Calculated properties

interstitial H in amorphous In-Sn oxide (In:Sn = 5:1), 155-atom sample no. 3, Fermi level at the conduction band minimum, against ½H2 | HISS (remark: a learned potential made the glass; the activation energy is too high, to judge by measurements on In-Ga-Zn oxides) | E_f + E_m (lowest formation energy, long-range migration barrier), q = +1 0.07 eV
bixbyite In2O3 (space group Ia-3), Se on O's site, net spin 1 μB at charge +1 and 0 μB at charge 0 | DFT-HSE06 (remark: one charge is never the lowest (negative U); the host also self-traps holes; such values missed their lab check) | emission bandwidth at 0 K for hole capture by a center of charge 0 0.35 eV
clean GaSb (110) facet, reaction H2Se(g) → SeH* + H* (dissociative adsorption; SeH goes to the Ga atom and H to the Sb atom) at two bonded surface atoms (bare Ga and bare Sb), in-plane supercell area 1.58 nm² | r²SCAN+rVV10 | Bader atomic charge Q(Sb) of the reacting atom in the transition-state structure -0.23 e | Bader atomic charge Q(Ga) of the reacting atom in the transition-state structure 0.48 e | Bader atomic charge Q(Se) of the reacting atom in the transition-state structure -0.20 e | Bader atomic charge Q(H) of the reacting atom in the transition-state structure -0.05 e
perovskite CaTiO3 with 1 La and 1 K for Ca per 8 formula units, lowest arrangement found, stress-free, space group R3, pseudocubic axes a ≤ b ≤ c, single domain at 0 K and fixed strain | DFT-PBEsol (remark: the same calculation in r2SCAN+rVV10 missed its lab check; the perovskite cell's tilts and polarity may come from its cation order; the cell is polar, so this may be a frozen ferroelectric's response; r2SCAN+rVV10 overestimates undoped CaTiO3's permittivity) | min. principal dielectric constant (static) 49.0 | second-largest principal static dielectric constant 143 | largest principal component of the total (electronic + ionic) static dielectric tensor 143
the reaction Ru(CH2CHCHCH2)(PhEt)* → Ru(cyclo[C(CHCH3)CHCHCHCHCH])(CH2CHCHCH2)* + H* on Ru(10-11), PhEt: ethylbenzene | RPBE//rev-vdW-DF2 | E_TS − E(gas-phase reactant) -1.08 eV
a-In–Ga–Zn–O with cation ratio In:Ga:Zn = 2:1:2, O atom (neighbours Zn at 1.98 Å (which has 4 O), In at 2.11 Å (6 O), In at 2.14 Å (3 O); 3.4 Å from the defect) at an O vacancy holding one H (charge 0; as H on metal; the missing O was bonded to 2 In and 1 Ga; nearest metals Ga at 1.6 Å, In at 1.7 Å, Ga at 3.3 Å, In at 3.4 Å and Zn at 3.5 Å) | DFT-r2SCAN (remark: not checked against measurements; a learned potential made the glass; it may ionize in a larger cell; this form is never the stable one in HSE06) | isotropic ¹⁷O hyperfine constant a_iso -39.1 MHz | ¹⁷O hyperfine coupling A_xx (smallest-magnitude principal value) -26.4 MHz | oxygen-17 principal hyperfine parameter A of intermediate magnitude -27.0 MHz | largest-magnitude principal component of the oxygen-17 hyperfine interaction -63.9 MHz
the reaction AlH2(EtCp)* → AlH(EtCp)* + H* on Al/Ru-terminated RuAl(110) | harmonic transition-state theory on r²SCAN+rVV10//rev-vdW-DF2 (remark: the same calculation in rev-vdW-DF2 missed its lab check on barriers; the slab's lower magnetic state isn't used) | log10 γ at 300 °C, γ = reaction probability per gas-surface collision 0.0
the gas-phase oxidative addition RuCl2(CO)2 + HI → RuHCl2I(CO)2 | ωB97M-V//ωB97X-D3(BJ) | κ_Eck at 100 °C for the highest-lying TS 1.4 | κ_Eck at 200 °C for the highest-lying TS 1.3 | κ_Eck at 300 °C for the highest-lying TS 1.2 | κ_Eck at 400 °C for the highest-lying TS 1.1
a-In–Ga–Zn–O with cation ratio In:Ga:Zn = 1:4:1, O atom (bonded to 3 Ga; to 1 In and 2 Ga without the defect; 3.26 Å from the defect) at an O vacancy holding one H (charge -1; as H on metal; the missing O was bonded to 1 In, 1 Ga and 1 Zn; nearest metals Ga at 1.7 Å, In at 2.0 Å, Zn at 2.2 Å, Ga at 3.2 Å and Ga at 3.7 Å) | DFT-r2SCAN (remark: not checked against measurements; a learned potential made the glass; metals trap two of the electrons, and in HSE06 such forms are almost never as stable as charge +1; without the cell's charged background, about 0.2 eV higher per unit of positive charge; with the core hole its sign may differ) | initial-state oxygen 1s core-electron binding energy minus its mean value in the film without defects 0.13 eV | initial-state chemical shift of the O 1s XPS binding energy from the same atom's defect-free value 0.29 eV
heterostructure of SiO2 on 4H-SiC with (11-20) substrate orientation, C atom (bonded to 3 Si at 1.77 to 1.78 Å; 2.1 Å from the defect's centre; 5.5 Å into the 4H-SiC from the interface) at a Si vacancy (charge -3; spin moment 1 μB; 3.8 Å into the 4H-SiC from the interface) in a stack | PBEsol ΔSCF on HSE06 geometries (remark: atoms' shifts narrowly missed their lab check; one small model of the interface) | ΔE_B^initial(C 1s) vs. the same atom without the defect -2.49 eV | final-state contribution to the C 1s core-level shift relative to the same atom without the defect -0.36 eV
monoclinic ZrO2(-111) hydroxylated to 4.5 bridged OH groups/nm², surface Zr atom (bonded to 6 O, and to S of the adsorbate; 1.6 Å below the adsorbate-free surface's top heavy atom) beside intact adsorbed MeSH, surface concentration Γ = 0.75 nm⁻² | r²SCAN ΔSCF on r²SCAN+rVV10 geometries (remark: its lab check passed, but had no case like this; its calibration, in a metal, may not carry over; at best metastable, as a reacted form is lower; less sure for a transition metal in a compound) | Zr 3d5/2 core ionization energy (relative to the vacuum level of the surface with no adsorbate, calibrated using one experimental peak) 185.83 eV
Nb (space group Im-3m), Bi on Nb's site at the 1/2⟨111⟩ screw dislocation, Burgers vector 1/2⟨111⟩, line along ⟨111⟩, one defect per 8.5 Å of line | DFT-PBEsol | d_NN(Bi) at the dislocation core 2.85 Å | Löwdin charge on Bi at the dislocation core -0.06 e | distance r from the core center, most stable site 3.2 Å | ΔV/V (Voronoi) of its most favorable site in the clean core 0.8 %